* AlZn₂AgSe₄ in I4̄2m: r2SCAN peak electromechanical coupling k² of the shear thickness mode 0.4 %, largest effective e31 of a substrate-clamped film 0.10 C/m2, highest piezoelectric harvester figure of merit 0.1 GPa
* ordered SnSe₁.₅S₀.₅ in Pm: r2SCAN+rVV10 and r2SCAN peak electromechanical coupling k² of the shear thickness mode 0.1 %, largest effective e31 of a substrate-clamped film 0.10 C/m2, highest piezoelectric harvester figure of merit 0.06 GPa
* ordered Cd₀.₂Zn₀.₈Se in R3m: r2SCAN peak electromechanical coupling k² of the shear thickness mode 0.1 %, largest effective e31 of a substrate-clamped film 0.06 C/m2, highest piezoelectric harvester figure of merit 0.04 GPa
* VSrTeO₆ in P312: r2SCAN and HSE06 peak electromechanical coupling k² of the shear thickness mode 0.7 %, largest effective e31 of a substrate-clamped film 0.30 C/m2, highest piezoelectric harvester figure of merit 0.73 GPa
* SnFeLaCaO₆ in Pc: r2SCAN+U and HSE06 peak electromechanical coupling k² of the shear thickness mode 0.3 %, largest effective e31 of a substrate-clamped film 0.36 C/m2, highest piezoelectric harvester figure of merit 0.64 GPa
* VTiO₃ in R3c: r2SCAN+U and HSE06 peak electromechanical coupling k² of the shear thickness mode 18.1 %, largest effective e31 of a substrate-clamped film 1.84 C/m2, highest piezoelectric harvester figure of merit 10.9 GPa
* BiTeO₄ in Cc: r2SCAN peak electromechanical coupling k² of the shear thickness mode 24.1 %, largest effective e31 of a substrate-clamped film 3.99 C/m2, highest piezoelectric harvester figure of merit 40.9 GPa
* Ru₆Ca₄O₁₉ in I23: r2SCAN and HSE06 peak electromechanical coupling k² of the shear thickness mode 6.1 %, largest effective e31 of a substrate-clamped film 0.95 C/m2, highest piezoelectric harvester figure of merit 4.1 GPa
* Cd2TeS in I-42d: r2SCAN+rVV10 and r2SCAN peak electromechanical coupling k² of the shear thickness mode 2.1 %, largest effective e31 of a substrate-clamped film 0.22 C/m2, highest piezoelectric harvester figure of merit 0.5 GPa
* Hf2RuPdSb2 in I-42d: r2SCAN peak electromechanical coupling k² of the shear thickness mode 0.6 %, largest effective e31 of a substrate-clamped film 0.34 C/m2, highest piezoelectric harvester figure of merit 0.56 GPa
* r-BN: r2SCAN+rVV10 and r2SCAN peak electromechanical coupling k² of the shear thickness mode 1.2 %, largest effective e31 of a substrate-clamped film 0.44 C/m2, highest piezoelectric harvester figure of merit 3.6 GPa
* HgCd2Te3 in Cc: r2SCAN+rVV10 and r2SCAN peak electromechanical coupling k² of the shear thickness mode 0.4 %, largest effective e31 of a substrate-clamped film 0.10 C/m2, highest piezoelectric harvester figure of merit 0.1 GPa